Calculated properties

Crystal & Symmetry & Functional & Average volume per atom [Å^3/atom] \\
\hline
Mg₂Zn₃O₅ & R3̄m & DFT (PBE) & 10.0 \\